Task: estimate the HSE12 result for rhombohedral InAl3BP5 (R3m, rhombohedral) (on the lattice of InAl3BAs5).
Answer: calculated energy gap 1.18 eV